DD-PBE0 on HSE06 geometries predicts that the (V_Al–H_i) defect complex in 2H-AlN (charge 0, spin 1, about Cs symmetry, nucleus: N with 3 Al at 1.83 to 1.84 Å, 3.35 Å from the atom with the most spin) has a ¹⁴N Fermi contact hyperfine constant of 9.73 MHz, a dipolar hyperfine coupling T of ¹⁴N (A∥ = A_iso + 2T) of 5.60 MHz, a ¹⁴N NQCC of 1.42 MHz and a net spin within the atom's Voronoi cell of 0.235 electrons. PBEsol on HSE06 geometries gives C_i in beta-Si3N4 (charge +1, spin 1/2, about C1 symmetry, nucleus: N with 1 C at 1.36 Å and 2 Si at 1.72 Å, 1.36 Å from the atom with the most spin) a ¹⁴N Fermi contact hyperfine constant of -2.54 MHz, a dipolar hyperfine coupling T of ¹⁴N (A∥ = A_iso + 2T) of 3.73 MHz, a ¹⁴N NQCC of -3.32 MHz and a net spin within the atom's Voronoi cell of 0.061 electrons.